Compound; Space group; Theory; Result
CaSe₄W; I4₁/a, No. 88; r2SCAN; "ρ 5.294 g cm⁻³; average nearest-neighbour interatomic distance 2.450 Å; unit-cell parameter a 6.495 Å; unit cell dimension c 16.05 Å; d_avg (Se site to first-shell neighbours) 2.325 Å"
Sn6Se5S; P-62m; r2SCAN; "ρ 5.783 g cm⁻³; average nearest-neighbour interatomic distance 2.989 Å; unit-cell parameter a 7.125 Å; unit cell dimension c 7.441 Å; mean Sn-site bond distance (CN = 6) 3.017 Å"
MgAl2SnO6; P-3m1; HSE06+D3; "ρ 4.333 g cm⁻³; average nearest-neighbour interatomic distance 1.870 Å; unit-cell parameter a 3.070 Å; unit cell dimension c 13.75 Å; mean Al-site bond distance (CN = 4) 1.813 Å"
Si₄Ta₃V₂; P2₁/c, No. 14; r2SCAN; "ρ 9.677 g cm⁻³; average nearest-neighbour interatomic distance 2.471 Å; unit-cell parameter a 6.514 Å; lattice constant b 6.555 Å; unit cell dimension c 6.482 Å; lattice parameter β (conventional cell) 110.2 °"